First-principles data

compound	space group	functional	remark	magnetic moment [Bohr magnetons per atom]
Cu5Sn2	Cmcm, orthorhombic	r2SCAN meta-GGA	-	0.00
ZnBeTe2	P-4m2, tetragonal	HSE06 hybrid DFT	-	0.00
Sr3Ni4In4	I-43m, cubic	DFT (PBEsol)	-	0.00
Al3Bi2Te	I4/mmm, tetragonal	r2SCAN+rVV10	-	0.00
Pd6BeSb2	P-62m	r2SCAN meta-GGA	-	0.00
Ge3Te4	R3m	r2SCAN meta-GGA	-	0.00
Mg2B	P-3m1, trigonal	r2SCAN meta-GGA	-	0.00
V3Zn2N	P4_132, cubic	r2SCAN meta-GGA	-	0.00
LaAgO2	R-3m, rhombohedral	r2SCANh	-	0.00
Rb2GeTeO6	Fm-3m, cubic	r2SCAN meta-GGA	-	0.00
AgCuHgGeTe4	I-4, tetragonal	r2SCAN meta-GGA	-	0.00
Y3GeN2	P6_3/mmc, hexagonal	r2SCAN+D4	-	0.00
TlNi3O6	C2/m, monoclinic	r2SCAN meta-GGA	-	0.00
Sm3Mg2In	P4/mmm, tetragonal	r2SCAN meta-GGA	4f moments left out; the magnetic order is undecided	0.07
Cu2SiSe3	Cc, monoclinic	optB88-vdW	-	0.00
GeIBr	P3m1	HSE06+D3	-	0.00